Simulation summary

amorphous InGaZnO4, Zn atom (bonded to 4 O; 2.99 Å from the defect) at interstitial H (charge -1; as a hydroxyl; nearest metals Zn at 2.4 Å, Zn at 2.4 Å, Zn at 2.4 Å, Zn at 2.9 Å and Zn at 3.0 Å); r²SCAN (remark: not checked against measurements; a learned potential made the glass; metals trap two of the electrons, and in HSE06 such forms are almost never as stable as charge +1; includes a lasting rearrangement of the glass; without the cell's charged background, about 0.2 eV higher per unit of positive charge; with the core hole its sign may differ); Zn 1s XPS binding energy shift (initial-state approximation) referenced to the mean of all Zn sites in the defect-free film -0.16 eV; initial-state contribution to the Zn 1s binding energy shift, referenced to the same atom with no defect present -0.32 eV